r2SCAN+rVV10 predicts that the etch step ClF3(g) → Cl (on 3 Ir) + 3 F (each on 1 Ir) (ClF3 breaking its Cl-F bond) on bare iridium (111) facet (1.02 nm² surface cell) (remark: not checked against measurements) has a reaction energy (from the separated reactants to the product) of -7.31 eV. rev-vdW-DF2 predicts that the reaction Al(CH3CH(CH2)CH3)3F* → Al(CH3CH(CH2)CH3)2F* + CH3CH(CH2)CH3* on Al-terminated γ-TiAl(110) (remark: this method puts whole depositions too far uphill) has a reaction energy (each species adsorbed separately) of -0.16 eV. optB88-vdW//r2SCAN+rVV10 gives the reaction H2 → H* + H* on (0001) surface of ruthenium with all fcc hollow sites occupied by hydrogen atoms (1.01 nm² supercell) (remark: not checked against measurements; the product is barely a minimum) a reaction energy (from the separated reactants to the adsorbed products) of 0.95 eV. r2SCAN+rVV10//rev-vdW-DF2 predicts that CHCHCH2O(ads) → CCHCH2O(ads) + H(ads) on the Co(0001) surface (remark: not checked against measurements) has a reaction energy (each species adsorbed separately) of -0.37 eV. optB88-vdW//rev-vdW-DF2 predicts that the surface dissociation step CH2CHCHC* + * → CHCHCHC* + H* on Al/Rh-terminated RhAl(110) (remark: not checked against measurements) has a reaction energy (each species adsorbed separately) of 0.07 eV. r2SCAN+rVV10//rev-vdW-DF2 gives the reaction Ru(CO)4* → Ru(CO)3* + CO* on Al-terminated RuAl(100) (remark: this method puts whole depositions too far uphill) a reaction energy (each species adsorbed separately) of -0.74 eV. RPBE//rev-vdW-DF2 predicts that the reaction CC(O)O* → CO2* + C* on Mo(110) (remark: not checked against measurements) has a reaction energy (each species adsorbed separately) of -0.41 eV. HSE06-D3(BJ)//r2SCAN+rVV10 predicts that the reaction aniline → NHPh* + H* (by N-H scission) on amorphous Ta2O5 with 4.7 OH per nm² (1.27 nm² cell) (remark: not checked against measurements; one patch of a glass that a learned potential made; the slab has a lower form) has a reaction energy (from the separated reactants to the adsorbed products) of -0.58 eV. rev-vdW-DF2 gives cleavage of chlorine from surface-bound SiCl3F, with SiCl2F and Cl both staying adsorbed, on CoSi2(111) terminated by silicon (remark: not checked against measurements) a reaction energy (each species adsorbed separately) of -0.80 eV. RPBE//rev-vdW-DF2 predicts that the surface dissociation step OSiO* + * → SiO* + O* on Co/Si-terminated CoSi(100) (remark: not checked against measurements) has a reaction energy (each species adsorbed separately) of 0.65 eV. r2SCAN+rVV10//rev-vdW-DF2 predicts that the fragmentation of surface-bound SiI2N(C(CH3)(NCH3))(CH3) into SiI2 and N,N'-dimethylacetamidinate (Me-amd) adsorbates on MnP-type RhSi(011) with silicon termination (lattice constants b < a < c) (Me-amd: N,N'-dimethylacetamidinate) (remark: not checked against measurements) has a reaction energy (each species adsorbed separately) of -0.25 eV. rev-vdW-DF2 gives the reaction MoO2(NH)Cl* → MoO2(HCl)N* on Mo/N-terminated β-Mo2N(001) (remark: this method puts whole depositions too far uphill; the program warned about an electronic state) a reaction energy (each species adsorbed separately) of 2.27 eV. r2SCAN+rVV10 gives the reaction OctSH → C8H17S* + H* (by S-H scission; OctSH = 1-octanethiol) on clean (110) surface of tungsten (1.48 nm² supercell) (remark: not checked against measurements) a reaction energy (from the separated reactants to the adsorbed products) of -4.17 eV. ωB97M-V//r2SCAN+rVV10 with a CCSD(T) cluster correction gives the reaction C2H5* → H* + C2H4(g) (β-hydride elimination; the group's β H atom goes to the Si atom that bore the alkyl) at two neighbouring atoms of a step's edge (Si-C2H5 and Si-H) on otherwise H-covered 4H-SiC(000-1) with bilayer steps (2.62 nm² cell) (remark: not checked against measurements) a reaction energy (to the separated products) of 1.16 eV, a reaction energy (to the adsorbed products, before desorption) of 0.99 eV and a desorption energy of the gaseous product of 0.17 eV. rev-vdW-DF2 gives the surface dissociation step CH3CH(CH3)NCH2* + * → CH3CH(CH3)NCH* + H* on Al/Ni-terminated NiAl(110) (remark: not checked against measurements) a reaction energy (each species adsorbed separately) of -0.15 eV. PBE0-D3(BJ) on r2SCAN+rVV10 geometries predicts that the reaction B-O + NH3 → B-NH2 + H-O of one molecule with one B-O bond in BSG oxide with a 4:15 B-to-Si atomic ratio (simulation cell Si30B8O72) (single representative site, bond length 1.36 Å, bond angle 145° at the leaving O, nearest neighbors 3 O for the attacked B and 1 B and 1 Si for the leaving O) (remark: the same calculation in r2SCAN+rVV10 missed its lab check on reaction energies; the glass is a bond-switching model) has a reaction energy (from the free gas and the empty glass, negative if favourable) of 0.29 eV. RPBE//rev-vdW-DF2 gives the reaction Ti(N(CH3)2)2Cl* → Ti(N(CH3)2)2* + Cl* on N/Ti-terminated TiN(100) (remark: this method puts whole depositions too far uphill) a reaction energy (each species adsorbed separately) of 0.49 eV. rev-vdW-DF2 predicts that SiH3SiH2SiH2* → SiH2SiH2* + SiH3* on Si-terminated TaSi2(10-12) (remark: not checked against measurements; an adsorbate has partly split) has a reaction energy (each species adsorbed separately) of -0.79 eV. rev-vdW-DF2//r2SCAN+rVV10 predicts that the reaction O-H* + MoOCl4 → O-MoOCl3* + HCl at a full inhibitor layer of acetic acid (bound by AcOH + OH* → C2H3O2* + H2O; 3.4 per nm²) on amorphous SiO2 with 4.1 OH/nm² (1.45 nm² supercell) (remark: not checked against measurements; one patch of a glass that a learned potential made; the slab has a lower form) has a reaction energy (from the separated reactants to the adsorbed products) of 0.27 eV. optB88-vdW//r2SCAN+rVV10 gives the reaction iPrOH → C3H7O* + H* (by C-H scission; iPrOH = isopropanol) on clean (111) surface of copper (0.88 nm² supercell) (remark: not checked against measurements) a reaction energy (from the separated reactants to the adsorbed products, with the surface annealed) of 0.45 eV. optB88-vdW//rev-vdW-DF2 predicts that the reaction HfBr* → Hf* + Br* on Si-terminated HfSi(210) (axes b < c < a) (remark: this method puts whole depositions too far uphill) has a reaction energy (each species adsorbed separately) of 0.94 eV. rev-vdW-DF2 predicts that the elementary reaction Ni(CH3N(CH3)CH2CHN(CH3)CH3)Cl2* → NiCl2* + CH3N(CH3)CH2CHN(CH3)CH3* on the Si termination of NiSi2(111) (remark: this method puts whole depositions too far uphill) has a reaction energy (each species adsorbed separately) of -1.52 eV. RPBE//rev-vdW-DF2 gives the surface step SiH4* + F* ⟶ SiH3* + HF* on tetragonal WSi2(112) terminated by Si (remark: not checked against measurements) a reaction energy (each species adsorbed separately) of 0.84 eV. HSE06-D3(BJ)//r2SCAN+rVV10 predicts that the reaction BuSH → SBu* + H* (by S-H scission; BuSH = butanethiol) on germanium (100) surface, 2×1 dimer reconstruction, with one hydrogen atom on each dimer atom (1.28 nm² supercell) (remark: not checked against measurements) has a reaction energy (from the separated reactants to the adsorbed products) of -0.55 eV. rev-vdW-DF2 predicts that the reaction OSiO* → SiO* + O* on Ni-terminated δ-Ni2Si(100) (axes b < a < c) (remark: not checked against measurements) has a reaction energy (each species adsorbed separately) of 0.37 eV. rev-vdW-DF2 gives breakdown of CCCCC already adsorbed on Si-terminated Mo3Si(110) into CCCC* and adsorbed C (remark: not checked against measurements) a reaction energy (each species adsorbed separately) of 0.97 eV. PBE0-D3(BJ) on r2SCAN+rVV10 geometries predicts that the reaction Si-O + HCl → Si-Cl + H-O of one molecule with one Si-O bond in fluorinated silica glass (SiOF) at 7 at.% F (simulated as Si36F8O68) (local geometry of one site selected for a low transition state: Si–O 1.63 Å, Si–O–Si 132°, 4 O nearest neighbours at the attacked Si, 2 Si at the leaving O) (remark: the same calculation in r2SCAN+rVV10 missed its lab check on reaction energies; the glass is a bond-switching model) has a reaction energy (from the free gas and the empty glass, negative if favourable) of 0.76 eV. r2SCAN+rVV10//rev-vdW-DF2 predicts that the reaction Ti(CH3)* + H* → Ti* + CH4* on Si-terminated C54-TiSi2(111) (remark: this method puts whole depositions too far uphill) has a reaction energy (each species adsorbed separately) of -0.02 eV. rev-vdW-DF2//r2SCAN+rVV10 gives the reaction HfCl4 → HfCl3* + Cl* at a full inhibitor layer of (dimethylamino)trimethylsilane (bound by SiMe3(NMe2) + H* → SiC3H9* + C2H7N; 2.8 per nm²) on Cu2O(100) with 5.6 bridging OH/nm² (model of native copper oxide) (1.43 nm² supercell) (remark: not checked against measurements; a product has no bond to the surface, and might desorb; a surface atom is drawn up, over an unknown barrier) a reaction energy (from the separated reactants to the adsorbed products) of -0.92 eV. ωB97M-V//r2SCAN+rVV10 gives the reaction AcOH → C2H3O2* + H* (AcOH = acetic acid) on AlN(0001), with NH2 on three in four of the top Al atoms and NH3 on the rest (1.00 nm² cell) (remark: not checked against measurements; the polar slab has an unscreened field) a reaction energy (from the separated reactants to the adsorbed products) of -0.75 eV. optB88-vdW//rev-vdW-DF2 gives C2H4(ads) → 2 CH2(ads) on Rh(111) (remark: not checked against measurements) a reaction energy (each species adsorbed separately) of 0.42 eV. optB88-vdW//r2SCAN+rVV10 gives the reaction [C5HF6O2]* + MoO2Cl2 → Cl* + [C5HF6O2]MoO2Cl at a full inhibitor layer of hexafluoroacetylacetone (enol) (bound by Hhfac + OH* → C5HO2F6* + H2O; 2.7 per nm²), less one molecule per cell, on amorphous Al2O3 with 7.2 OH/nm² (1.11 nm² supercell) (remark: not checked against measurements; one patch of a glass that a learned potential made; the slab has a lower form) a reaction energy (from the separated reactants to the separated products) of 1.36 eV.